Computed values

| Compound | Space group | System | Method | Remark | Result |
|---|---|---|---|---|---|
| extra W atom in phosphosilicate glass with one P to eight Si | - | for q = 0, averaged over cells with only the lowest-energy site of each counted | r²SCAN | this method missed its lab check; the glass is a bond-switching model | nearest-neighbor distance of W 1.70 angstrom |
| wurtzite BeO | P63mc | Pt on Be's site | DD-RSH-CAM | spin-orbit coupling matters here, and is left out; less sure for a partly filled d or f shell; the host's gap may be too wide | (+/2+) CTL above the VBM 2.95 eV; (+/2+) CTL below the CBM 8.72 eV; (0/+) CTL above the VBM 4.62 eV; (0/+) CTL below the CBM 7.04 eV; (−/0) CTL above the VBM 5.98 eV; (−/0) CTL below the CBM 5.69 eV |
| initially clean buckled-dimer Si(100)-p(2×2) with 8.5 F atoms added per nm² | - | one impact of a neutral 25 eV Ar atom, incident along the surface normal, aim point 0.1 Å from the topmost Si, trajectory 0.78 Å from F (1.4 Å above the top) and 0.10 Å from a top Si, T = 0 K, at peak force on the projectile | r2SCAN+rVV10 on r2SCAN geometries | not checked against measurements; one trajectory, not a mean | potential energy referenced to the undisturbed surface and a distant projectile 7.41 eV |
| aqueous-phase Si-N cleavage by HF + HCl in Si(NHSiH3)2(NH2)-NHSiH3 (SiN cluster model) | - | 3 extra explicit H2O, [preassociated etchant] = 1 M, associative mechanism | LC-ωPBE-D3(BJ)/SMD//B3LYP-D4 | this method missed its lab check | complexation free energy at 25 °C (reactant complex minus separated reactants) -34.7 kJ/mol; G(TS1) − G(separated reactants) for Si–F bond formation with H transfer at 25 °C -10.1 kJ/mol; Gibbs free energy at 25 °C of adduct intermediate Int1 referenced to the infinitely separated reactants -47.4 kJ/mol; ΔG of TS2 vs. separated reactants (H transfer, 25 °C) -44.5 kJ/mol; free energy of intermediate 2 (an adduct) with respect to the isolated reactants at 25 °C -79.5 kJ/mol; Gibbs energy ΔG at 25 °C of the third intermediate (an adduct) referenced to infinitely separated reactants -77.3 kJ/mol |
| Ta at the Σ7 (321)[-111] symmetric tilt grain boundary in fcc Rh | - | substituting for Rh, 1.23 solute atoms per nm² | PBEsol + Landauer transport | the same calculation in r2SCAN missed its lab check on pure metals' clean boundaries; may not be converged | ΔRA relative to the clean boundary 0.030 fΩ m²; resistance–area product (RA) 0.537 fΩ m²; mean electron reflectivity 55.2 %; Landauer conductance divided by cross-sectional area 1.028 ×10¹⁵ S/m² |
| monoclinic ZrO2 | P21/c | Ga on the Zr site (Ga_{Zr}), spin magnetic moments of 1 and 0 μB in charge states 0 and -1, respectively | HISS | the same atoms are lower as another defect; this method missed its lab check | (−/0) CTL above the VBM 1.41 eV; (−/0) CTL below the CBM 4.73 eV |
| fluorinated m-HfO2(-111) slab with 18.3 F atoms per nm² of surface | - | surface F atom (bonded to Hf, and to Al of the adsorbate; 0.5 Å below the adsorbate-free surface's top heavy atom) beside intact adsorbed AlMe2Cl, surface coverage 0.76 nm⁻² | PBEsol ΔSCF on r2SCAN+rVV10 geometries | its lab check passed, but had no case like this; the surface is metastable, as it has a lower form; a bond of the surface opens | EB(F 1s) (adsorbate-free surface E_vac = 0, calibrated to one experimental line) 692.52 eV |
| SiI3_ads → SiI2_ads + I_ads on silicon-terminated Mo5Si3(110) | - | - | harmonic transition-state theory on r2SCAN+rVV10//rev-vdW-DF2 | the same calculation in rev-vdW-DF2 missed its lab check on barriers; the barrier may be too low, as DFT didn't follow the whole path; the saddle is mainly another motion than the bond's breaking | decadic logarithm of the forward rate coefficient in s⁻¹ at 200 °C 11.9; decadic logarithm of the forward rate coefficient in s⁻¹ at 300 °C 12.0; decadic logarithm of the forward rate coefficient in s⁻¹ at 400 °C 12.1; log10 of the site-normalized backward rate constant in s⁻¹ at unit coverages, 300 °C 2.1 |
| β-Si3N4(0001) with 6.0 NH2 and 6.0 NH per nm² | - | band of the symmetric Si-N stretch of NH bonded to two Si (mixed with the motion of the slab's own bonds; bend of SiH bonded to two Cl and N; one mode per cell) at the reacting site after the step N-H* + SiHCl3 → N-SiHCl2* + HCl, 1.5 nm² cell | rev-vdW-DF2 | the product may have lower forms | mean bond distance of the stretching bonds 1.735 angstrom |
| α-cristobalite SiO2(101) with 4.9 single silanols per nm² | - | band of the torsion of OH bonded to Si (mixed with the bend of OH bonded to Hf; the lower in wavenumber of 2 such; one mode per cell) at the reacting site after the step Hf-O-H* + InMe3 → Hf-O-InMe2* + CH4 (earlier: HfCl4 binds at O-H and loses Cl as HCl, then H2O replaces the grafted group's Cl with OH, releasing HCl (three times)), 1.6 nm² cell | PBEsol | such values missed their lab check in r2SCAN+rVV10; noisy force constants; the product may have lower forms | vibrational frequency in the harmonic approximation 870 cm⁻¹ |
| NbN | P-6m2 | Bi on Nb's site | RPBE on r2SCAN geometries | not checked against measurements | heat of solution of bismuth (references: bulk Bi and bulk Nb) 6.46 eV |
| ZnInGaO4 | R3m | As on the O site (As_{O}), ordered model, O site with 1 Ga and 3 Zn neighbors, q = -1, defect density 1e20 cm⁻³, without phonon-carrier scattering | HSE06 (partly with r2SCAN force constants) + T-matrix and Boltzmann transport | the same calculation in r2SCAN missed its lab check on dopants that give free carriers; the change in the bonds probably reaches beyond the atoms calculated; the real, disordered material conducts heat much less well | mean rate of pure mass-difference scattering of phonons by defects at 0.5 THz 0.0040 ns⁻¹; mean rate of pure mass-difference scattering of phonons by defects at 1 THz 0.069 ns⁻¹; mean rate of pure mass-difference scattering of phonons by defects at 1.5 THz 0.41 ns⁻¹; mean rate of pure mass-difference scattering of phonons by defects at 2 THz 1.5 ns⁻¹; mean rate of pure mass-difference scattering of phonons by defects at 3 THz 8.6 ns⁻¹; mean rate of pure mass-difference scattering of phonons by defects at 4 THz 24 ns⁻¹ |
| β-ZrF4(100) plus one ZrF4 formula unit | - | reaction Zr* + 4 F* + 2 HBr(g) → ZrF2Br2(g) + 2 HF(g) at the added Zr atom (originally bonded to 6 F), cell area 1.54 nm² | r2SCAN+rVV10 | this method missed its lab check on which materials etch | overall reaction energy per removed atom 2.39 eV |
| ferroelectric Pca2_1 HfO2(001) film sandwiched between W(110) electrodes under short-circuit conditions | - | 8 cation planes thick, bcc W strained to fit the film, abrupt single-domain model, polarization counted from cubic fluorite, with 1/2 O removed for each outermost cation at its top interface, polarized away from the top interface | r2SCAN+rVV10 | not checked against measurements | zero-field Pz of the mid-film structure (cubic fluorite reference) 58.7 μC cm⁻²; D (mid-film) 60.0 μC cm⁻²; mid-film ε⊥ (vs. bulk clamped to the film's in-plane lattice) -0.2 %; bulk ⟨Δz⟩ (mean out-of-plane polar cation–anion offset) 0.29 angstrom |
| hydrogen interstitial (H_i) in a-In-Ga-Zn-O with In:Ga:Zn = 2:1:1 | - | structure 7, 171 atoms per cell | HISS + transition-state theory with r2SCAN prefactors | a learned potential made the glass; the activation energy is too high, to judge by measurements | Ea of defect diffusion in charge state +1, 100–400 °C 1.03 eV; log₁₀(D₀ / cm² s⁻¹) for charge state +1, 100–400 °C -1.7 |
| electron attachment to isolated Pt(NH2)(pentane-2,4-dionato) followed by cleavage to the Pt(NH2)⁻ anion and the neutral pentane-2,4-dionate radical | - | acac: acetylacetonato | PBE0-D3(BJ)//ωB97X-D3(BJ) | not checked against measurements | thermochemical threshold at 0 K 2.16 eV |
| CHCHCH adsorbed on Al/Cu-terminated η2-CuAl(001) (axes b < c < a) | - | - | rev-vdW-DF2 | - | shortest interfacial C–Al bond, adsorbate C to surface Al 2.03 angstrom; shortest interfacial C–Cu bond, adsorbate C to surface Cu 2.09 angstrom; carbon–hydrogen bond length in the adsorbate 1.10 angstrom; maximum C–C bond distance in the adsorbate 1.43 angstrom |
| the reaction TaF5* → TaF4* + F* on Si-terminated TaSi2(10-12) precovered with 6.5 I per nm² | - | 1.53 nm² cell | harmonic transition-state theory on optB88-vdW//rev-vdW-DF2 | the same calculation in rev-vdW-DF2 missed its lab check on clean surfaces' barriers; the surface itself rearranges; an adsorbed state may be short-lived; the search may have missed a lower arrangement of the layer; may be too fast, as any rise to the separated fragments isn't counted | decadic logarithm of the forward rate coefficient in s⁻¹ at 200 °C -3.6; decadic logarithm of the forward rate coefficient in s⁻¹ at 300 °C -0.9; decadic logarithm of the forward rate coefficient in s⁻¹ at 400 °C 1.0 |
| 3C-SiC | F-43m | Ga on the Si site (Ga_{Si}), spin magnetic moments of 1 and 0 μB in charge states 0 and -1, respectively | HISS | - | generalised configuration coordinate offset ΔQ between the 0 and -1 charge states 1.22 amu^½ Å; maximum displacement of any atom between the q = 0 and q = -1 geometries 0.12 angstrom |
| TaN | Fm-3m | isolated [100] wire in vacuum, 0.61 nm in diameter,, 12 atoms per unit cell, composition Ta6N6 | r²SCAN | this method missed its lab check on elements' work functions; partly reconstructed from the ideal cut | work function Φ 3.30 eV |
| amorphous In-Ga-O with In:Ga = 2:1 | - | In atom (bonded to 6 O; 3.75 Å from the defect) at an O vacancy (charge 0; the missing O was bonded to 2 In and 1 Ga; nearest metals In at 1.6 Å, Ga at 1.7 Å, In at 2.6 Å, In at 3.3 Å and In at 3.6 Å) | r²SCAN | not checked against measurements; a learned potential made the glass; with the core hole its sign may differ | In 1s binding energy shift in the initial-state approximation, relative to the In mean in the pristine film -0.13 eV; initial-state ΔBE(In 1s) vs. the same atom without the defect -0.04 eV |
| the reaction Si3H8* → SiH3SiH2* + SiH3* on Si-terminated C54-TiSi2(111) precovered with 4.4 CH3CH(CH3)O per nm² | - | 1.36 nm² cell | harmonic transition-state theory on RPBE//rev-vdW-DF2 | the surface itself rearranges; the layer rearranges into a lower form than its reference; an adsorbed state may be short-lived; it may split as it lands; the layer has a lower arrangement that the search missed; the saddle has no imaginary mode on a rigid slab; counts from the reactant's rearranged layer; the top may be too high, as its layer is in a higher form than the reactant's; the search may have missed a lower arrangement of the layer; the reactant is unbound in this method, so this means little | decadic logarithm of the forward rate coefficient in s⁻¹ at 200 °C -32.8; decadic logarithm of the forward rate coefficient in s⁻¹ at 300 °C -25.6; decadic logarithm of the forward rate coefficient in s⁻¹ at 400 °C -20.6 |
| amorphous multicomponent oxide with In, Ga and Zn cations in a mole ratio of 1:4:1 | - | O atom (bonded to 1 In and 2 Ga; 2.95 Å from the defect) at an O vacancy (charge 0; the missing O was bonded to 3 Ga; nearest metals Ga at 1.2 Å, Ga at 1.7 Å, Ga at 3.0 Å, Zn at 3.1 Å and Ga at 3.5 Å) | r²SCAN | such values missed their lab check; a learned potential made the glass | nuclear quadrupole coupling constant C_Q of ¹⁷O 2.73 MHz; ηQ 0.79 |
| ethanol on the clean Cu(110) surface | - | coverage 0.93 × 10¹⁴ cm⁻², molecular state | r2SCAN+rVV10 | - | adsorbate net charge from Bader analysis -0.01 e; ΔΦ -0.64 eV |
| amorphous multicomponent oxide with In, Ga and Zn cations in a mole ratio of 3:1:1 | - | O atom (neighbours In at 2.14 Å (which has 6 O), In at 2.20 Å (6 O), In at 2.20 Å (5 O), In at 2.24 Å (6 O)), defect-free quenched configuration #6, spectral broadening 1 eV, measured ZnO peak used as the energy calibration standard | LAK with a full core hole on r2SCAN geometries | not checked against measurements; a learned potential made the glass | X-ray absorption cross-section σ at O K-edge peak 1 of 3 1.27 Mb; X-ray absorption cross-section σ at the 2nd of 3 O K-edge peaks 0.54 Mb; O K-edge absorption cross section at the 3rd of 3 peaks 0.96 Mb |
| VN | P-6m2 | vacancy-mediated migration of Zr, substitutional on the V site, paired with a V vacancy, chemical potentials limited by the elemental phases or spontaneous vacancy formation, competing compounds neglected | PBEsol on r2SCAN geometries | the same calculation in r2SCAN missed its lab check; a structure wasn't relaxed in its final electronic state; diffusion in real samples may be far faster | diffusion activation energy at the equilibrium vacancy concentration under V-rich conditions 6.80 eV; diffusion activation energy at the equilibrium vacancy concentration under N-rich conditions 4.04 eV |
| IrSi | Pnma | MnP-type, b < a < c, uniaxial tension along [010], all other stress components relaxed | r²SCAN | - | deformation energy ΔE at 1% strain in tension 0.4 meV atom⁻¹; deformation energy ΔE at 2.5% strain in tension 1.9 meV atom⁻¹; deformation energy ΔE at 5% strain in tension 5.9 meV atom⁻¹; deformation energy ΔE at 7.5% strain in tension 12.7 meV atom⁻¹; deformation energy ΔE at 10% strain in tension 23.8 meV atom⁻¹; deformation energy ΔE at 12.5% strain in tension 39.7 meV atom⁻¹ |
| RuAl | Pm-3m | vacancy-mediated migration of Ir, Ru-site substitutional–vacancy pair, vacancy also on the Ru site | optB86b-vdW on r2SCAN geometries | the same calculation in r2SCAN missed its lab check | extrinsic diffusion activation energy (fixed vacancy concentration) 2.47 eV |
| reaction Co(iPr-dad)2(g) + 2 SiH3N(CH3)2(g) → CoSi2(s) + 2 CH3NCH2(g) + 2 CH3CCH(g) + 3 C2H4(g) + 4 HCN(g) + 8 H2(g) | - | iPr-dad: 1,4-diisopropyl-1,4-diazabutadiene | r2SCAN+rVV10//rev-vdW-DF2 | this method missed its lab check, putting depositions too far uphill | electronic contribution to the reaction energy 16.60 eV; ΔG at 200 °C with each gas at 1 bar 3.32 eV; ΔG at 300 °C with each gas at 1 bar 0.99 eV; ΔG at 400 °C with each gas at 1 bar -1.35 eV |
| the reaction Ir(MeCp)(chd)* → Ir(MeCp)* + chd* on Ir(211) | - | chd: 1,3-cyclohexadiene | RPBE//rev-vdW-DF2 | an adsorbate's ring lies on the surface, and has nearly left its metal; DFT didn't follow the whole path; an earlier saddle may be higher | reaction barrier measured from the adsorbed reactant 0.52 eV |
| Mo(110), with half a layer of O in threefold hollows (2×1) | - | C atom (in C12H30HfN3; bonded to 3 H and C; one of 6 alike) of reacted Hf(NEt2)4 (split into C12H30HfN3 (on O) and C4H10N (on Mo)), coverage 0.55 per nm² | RPBE ΔSCF on r2SCAN+rVV10 geometries | its lab check passed, but had no case like this; other products may be lower | BE(C 1s) relative to the Fermi edge with single-line experimental calibration 284.59 eV |
| adsorbate-free W(110) | - | Cl atom (in Cl3Si; bonded to Si, and to W of the surface; one of 2 alike) of the adsorbed product of the step SiCl4 → SiCl3* + Cl*, surface coverage 0.88 nm⁻² | RPBE ΔSCF on r2SCAN+rVV10 geometries | its lab check passed, but had no case like this; the product may have lower forms | BE(Cl 2p3/2) relative to the Fermi edge with single-line experimental calibration 199.30 eV |